DFT results

B2GP-PLYP-D3(BJ)//ωB97X-D3(BJ) gives the gas-phase dissociative electron attachment e⁻ + CH2ClI → CHClI⁻ + H (remark: not checked against measurements) a thermodynamic threshold (T = 0 K) of 2.41 eV. optB88-vdW//rev-vdW-DF2 predicts that the PH3_ads → PH2_ads + H_ads step on the Ru/Si-terminated surface of CsCl-type RuSi(110) (remark: not checked against measurements) has a surface reaction energy ΔE, each adsorbate in its own cell of -0.07 eV. HSE06 on r2SCAN geometries predicts that an O atom (neighbours Ga at 1.88 Å (which has 4 O), Zn at 1.94 Å (4 O), In at 2.33 Å (5 O); 1.53 Å from the defect) at an O vacancy (charge +2; the missing O was bonded to 2 In, 1 Ga and 1 Zn; nearest metals Ga at 1.7 Å, Zn at 2.1 Å, In at 2.4 Å, In at 2.5 Å and In at 3.5 Å) in amorphous In-Ga-Zn oxide (In:Ga:Zn = 2:3:1) (remark: such values missed their lab check; a learned potential made the glass; includes a lasting rearrangement of the glass) has a ¹⁷O NMR quadrupolar coupling parameter C_Q of 4.06 MHz and a quadrupole asymmetry parameter η of 0.80. HSE06 ΔSCF on r2SCAN geometries predicts that a Ga atom (neighbours O at 1.83, 1.83 and 1.86 Å; H at 1.64 Å; nearest metal Zn at 3.09 Å; 1.64 Å from the defect) at an O vacancy holding two H (charge +2; as one H on metal and a hydroxyl; the missing O was bonded to 1 Ga and 2 Zn; nearest metals Ga at 2.1 Å, Zn at 2.2 Å, Zn at 2.5 Å, Zn at 3.3 Å and Ga at 3.9 Å) in amorphous InGaZnO4 of low density (5.53 g/cm³) (remark: not checked against measurements; a learned potential made the glass; without the cell's charged background, about 0.2 eV higher per unit of positive charge) has a Ga 2p XPS binding energy shift vs. the mean over Ga atoms in the defect-free film of -0.01 eV. ωB97X-D3(BJ) gives the gas-phase reaction MoCl5 + Si(OH)2(OSiH3)2 → Mo(OSi(OH)(OSiH3)2)Cl4 + HCl (second reactant: a molecular model of a geminal silanol; surface modeled: silica) a new Mo–O bond length in the first product of 1.76 Å, a MBO(Mo–O) for the new bond in the first product of 1.18, a Hirshfeld partial charge on the Mo atom of the first product of 0.74 e, a d(H–Cl) of the new bond in the second product of 1.28 Å and a Mayer bond order between the newly bonded H and Cl atoms in the second product of 0.99. PBEsol on r2SCAN geometries gives Ag_{Si} in tantalum silicide (TaSi2) (space group P6_222, No. 180) (remark: not checked against measurements) a solution energy of Ag relative to bulk Ag and bulk Si of 1.97 eV. r2SCAN+rVV10 predicts that copper cluster (n = 6) on a bare TaC(100) substrate (most stable configuration found, no reaction with the surface) (remark: this method missed its lab check) has an Eb/n relative to isolated adatoms (positive = attractive) of 0.89 eV, an energy cost of splitting off one atom as an isolated adatom of 1.14 eV, an excess energy per atom relative to the bulk metal of 0.69 eV, a per-atom atomisation energy of the adsorbed cluster into gas-phase atoms, leaving the clean slab of 3.44 eV, an energy to split into supported clusters of 4 and 2 atoms of 1.16 eV and an energy to split into supported clusters of 3 and 3 atoms of 1.22 eV. DFT-r2SCAN predicts that H_{i} in W (space group Pm-3n, No. 223) (competing low-energy geometry, H–W coordination number 4, d(H–nearest ideal W site) = 1.75 Å) (remark: rough, from a coarse k-mesh) has a trace of the relaxation volume tensor of 2.6 Å³. transition-state theory on ωB97M-V//r2SCAN+rVV10 predicts that (2,4-dimethylpentadienyl)(ethylcyclopentadienyl)ruthenium adsorbed on a full inhibitor layer of acetic acid (bound by AcOH + OH* → C2H3O2* + H2O; 3.4 per nm²), less one molecule per cell, on amorphous SiO2 with 4.1 OH per 100 Å² of surface (supercell area 1.45 nm², p_gas = 10 Pa) (remark: not checked against measurements; one patch of a glass that a learned potential made; the slab has a lower form; with estimated vibrations) has a lg θeq for molecular adsorption at 250 °C, with no reactions considered of -7.3. DFT-r2SCAN predicts that C_{i} in β-Ga2O3 (space group C2/m, No. 12) (charge +2, atom: C with 2 O at 1.27 to 1.31 Å and 1 Ga at 1.96 Å, part of the defect) has a net Bader charge on C in the ground state of 1.26 e. r2SCAN+rVV10 on rev-vdW-DF2 geometries gives an ordered monolayer of the phosphonic acid C12H27O3P (R-PO(OH)2 → RPO3* + H2, R = dodecyl) on (110) face of bare molybdenum (molecular coverage 4.09 nm⁻², 2 per periodic cell) (remark: not checked against measurements) an energy of reaction per attached molecule starting from the unfunctionalised substrate and the gas (negative if downhill) of -4.34 eV and a φ (uncoated substrate) of 4.77 eV. DFT-HSE06 gives interstitial Ti in CuAu-ordered GaAlAs2 (space group P-4m2) (an ordered alloy) (remark: a lower state may be missing; this method missed its lab check on levels) a PL band width W(300 K) for electron capture by the +2 state of 0.21 eV. PBEsol (partly with r2SCAN force constants) + T-matrix and Boltzmann transport gives Ca_{Ga} in gallium nitride (GaN) (defects of charge -1 at 1×10²⁰ cm⁻³, no scattering by free electrons or holes, mean over crystal directions) (remark: the same calculation in r2SCAN missed its lab check on dopants that give free carriers; the defect's scattering is probably a little low) a κL (300 K, defect IFC perturbation only) of 119 W m-1 K-1. PBEsol + Boltzmann transport with a constant mean free path gives Ca3Cu2Al7 (space group R-3m) (r2SCAN structure) (remark: the same calculation in r2SCAN missed its lab check) an ordinary Hall coefficient for B ∥ a and ωcτ ≪ 1 at 295 K (RH < 0 for electrons) of 1.19 ×10⁻¹⁰ m³/C, an initial slope dρ_H/dB of the ordinary Hall resistivity at 295 K for B ∥ c (negative if electron-like) of 1.69 ×10⁻¹⁰ m³/C and a 295 K ordinary Hall coeff. (low field, avg. over directions, − for electrons, + for holes) of 1.36 ×10⁻¹⁰ m³/C. ωB97X-D3(BJ) gives gaseous TeBr4⁺ (doublet, cation of: tellurium tetrabromide) a minimum center–ligand bond length r(Te–Br) of 2.396 Å, a largest Te–Br separation between centre and ligand of 2.516 Å, a smallest Br–Te–Br valence angle of 99 ° and a widest Br–Te–Br angle of 151 °. RPBE//rev-vdW-DF2 gives the reaction Ir(hfac)(CO)2* → Ir(CO)2* + hfac* on Ir(211) (hfac: hexafluoroacetylacetonate) a forward activation barrier from the adsorbed reactant of 0.08 eV and a TS energy vs. gas-phase reactant of -1.57 eV. r2SCAN on HSE06 geometries predicts that Ir on Si's site in diamond cubic Si (space group Fd-3m) (charge 0, spin 1/2, about C3v symmetry, nucleus: Si with 4 Si at 2.35 to 2.36 Å, 5.86 Å from the atom with the most spin, mean of 3 alike) (remark: the isotropic part lacks core polarization) has a ²⁹Si isotropic hyperfine coupling constant of -22.8 MHz and an axial component b of the ²⁹Si hyperfine tensor (A∥ = a + 2b) of -3.32 MHz. scalar-relativistic LDA predicts that a two-atom system of uncharged Cl and Sb in free space (lowest state identified, atoms colliding head-on, vs. initial relative kinetic energy) (remark: not checked against measurements) has a turning-point distance for a collision energy of 1 eV of 1.780 Å, a turning-point distance for a collision energy of 3 eV of 1.717 Å, a turning-point distance for a collision energy of 10 eV of 1.576 Å, a turning-point distance for a collision energy of 30 eV of 1.374 Å, a turning-point distance for a collision energy of 100 eV of 1.089 Å and a turning-point distance for a collision energy of 300 eV of 0.824 Å. r2SCAN+rVV10 predicts that the etch step *NH + HBr(g) → Br (on 1 Zr) + *NH-H (HBr splitting its H-Br bond; once the site has reacted with 1 HBr) on ZrN (100) surface, no adsorbates (A = 1.36 nm² per surface cell) has an interatomic N-H distance in the activated complex (bond made by the reaction) of 1.74 Å, an interatomic Br-H distance in the activated complex (bond cleaved by the reaction) of 1.55 Å and an ω_imag at the TS, lower bound on its absolute value of 163 cm^-1. r2SCAN on r2SCAN+rVV10 geometries predicts that intact adsorbed GaEt3 on a-Si3N4 surface at coverages of 4.3 nm⁻² for NH2 and 4.3 nm⁻² for NH (0.86 nm⁻² coverage) (remark: one small patch, and a learned potential made the glass; the surface is metastable, as it has a lower form) has a ΔE_vac relative to the adsorbate-free surface of 0.79 eV. RPBE gives Au_{Ni} in CaF2-type NiSi2 (remark: not checked against measurements) a trace of the relaxation volume tensor of 15.5 Å³, a rate of change of formation energy with (001) in-plane biaxial tensile strain of -78 meV/% and a ∂E_form/∂ε for [100] uniaxial loading with free lateral relaxation, tensile strain positive of -23 meV/%. RPBE + Boltzmann transport predicts that the Lu-Cd compound LuCd2 (space group P6/mmm, No. 191) (remark: the same calculation in r2SCAN missed its lab check; the phonons aren't converged; the lattice has imaginary phonons at 295 K in one or more functionals) has an EMFP at 295 K, ∥ a (ρλ product / phonon-limited resistivity) of 7.25 nm, a phonon-limited electron mean free path at 295 K along the c axis, calculated as ρλ divided by the phonon-limited resistivity of 5.66 nm, a λe along a (current-weighted, T = 295 K) of 7.73 nm and a current-weighted electron mean free path along the c axis at 295 K of 6.16 nm. ωB97M-V/C-PCM//B3LYP-D4 predicts that the aqueous cleavage of the Si-O bond of Si(OSiH3)2(SiH3)-OSiH3 (a cluster model of silicon's native oxide) by acid hydrolysis with H3O⁺ (explicit solvation by 3 further H2O, 1 mol dm⁻³ etchant, by an associative mechanism) (remark: this method missed its lab check; in ωB97M-V/SMD it lies below a neighboring minimum, so is no barrier from that side; probably too high, as the hydronium must stay beside the bond) has a ΔG_TS1 referenced to the separate reactants (Si–O bond making and H transfer, T = 25 °C) of 96.0 kJ/mol. ωB97M-V/C-PCM//B3LYP-D4 gives the aqueous reaction H2O2 + SiH2(GeH3)2 → H2O + SiH(OH)(GeH3)2 (undissociated molecules at 1 mol/L in pure water, no explicit solvent) (remark: checked against only a few measurements) a reaction free energy at 25 °C of -399.1 kJ/mol. ωB97X-D3(BJ) gives gaseous LuH3⁻ (doublet, anion of: lutetium trihydride) a zero-point energy EZP of 0.342 eV. HSE06 on r2SCAN geometries gives an In atom (bonded to 6 O; 3.92 Å from the defect) at an O vacancy (charge 0; the missing O was bonded to 2 Ga and 1 Zn; nearest metals Zn at 1.5 Å, Ga at 1.6 Å, Ga at 2.3 Å, Ga at 2.5 Å and Ga at 3.4 Å) in amorphous phase of In-Ga-Zn-O with 2:1:1 cation stoichiometry (remark: such values missed their lab check, which had only other elements; a learned potential made the glass) a ¹¹⁵In C_Q of -183 MHz. r2SCAN + T-matrix and Boltzmann transport gives Pb_{Ge} in zinc-blende Ge0.5Si0.5 (modeled as ordered, uncharged defects at 1E20/cm³) (remark: this method missed its lab check; the real, disordered material conducts heat much less well) a phonon heat conductivity at a temperature of 200 K of 56.0 W m-1 K-1, a phonon heat conductivity at a temperature of 400 K of 34.7 W m-1 K-1 and a phonon heat conductivity at a temperature of 600 K of 26.5 W m-1 K-1. DFT-HSE06 predicts that polar orthorhombic ZrO2 (space group Pca2_1) with 12.5% of the cations replaced by Gd and 12.5% by Ta (0 GPa, Zr24Gd4Ta4O64 quasirandom supercell, single configuration, single domain, 1-axis on the long axis, 3-axis on the polarization vector as defined from cubic fluorite) (remark: not checked against measurements) has a film piezoelectric modulus d33,f under substrate clamping, along c of -6.88 pm/V. transition-state theory on rev-vdW-DF2//r2SCAN+rVV10 predicts that the reaction TiCl4 → TiCl4* (between the inhibitors) at a full inhibitor layer of acetylacetone (enol) (bound by Hacac → C5H7O2* + ½ H2; 3.4 per nm²), less one molecule per cell, on bare (100) face of TiN (supercell area 1.78 nm², p_gas = 10 Pa) (remark: not checked against measurements; from a constrained structure, not a true saddle; the adsorbed precursor is ionized, so this holds only at about one per cell; the top may be a constrained point on the way into the layer; with estimated vibrations) has a log10 of the surface reaction rate constant relative to the adsorbed state, k in s⁻¹, T = 250 °C of 9.4. r2SCAN-D4//ωB97X-D3(BJ) gives gaseous C6HF5 (name: pentafluorobenzene) (remark: this method's mean absolute error is over its lab check's limit) a vertical IP of 9.48 eV and an adiabatic electron affinity of 0.35 eV. DFT (LDA) gives polar orthorhombic ZrO2 (space group Pca2_1) with 3.12% of the cations replaced by La and 3.12% by Nb (σ = 0, Zr30LaNbO64 SQS (one configuration), homogeneous P reversal through P4_2/nmc) (remark: the same calculation in r2SCAN+rVV10 missed its lab check; real films switch at far lower fields) an intrinsic coercive field for forward switching, from the steepest slope of the energy path of 9.7 MV/cm and an ideal coercive field from the steepest point of the switching energy profile, backward of 9.9 MV/cm. DFT-r2SCAN predicts that an isolated [0001] wire in vacuum, 0.44 nm in diameter, of tantalum nitride (TaN) (space group P-6m2, No. 187) (4 atoms per unit cell, composition Ta2N2, T = 300 K, transport along the wire axis) (remark: not checked against measurements; magnetic here, unlike the bulk, perhaps spuriously) has a ballistic conductance of 1.55 G₀, a ballistic electrical conductance divided by cross-section area of 0.806 ×10¹⁵ S/m², a ratio of ballistic conductance per cross-sectional area to that of the bulk of 34.1, a CRTA conductivity divided by the bulk value at identical τ of 42.6 and a relative contribution of the majority spin channel to the total ballistic conductance of 68 %.